Formula & Symmetry & Case & Theory & γ$_{surf}$ [J/m²] \\
\hline
C$_4$MoNb$_2$Ti (100) surface & I$\bar{4}$m2, #119 & film 6.6 angstroms in thickness & PET-MAD-S 1.6 (machine-learned potential) & 1.4 \\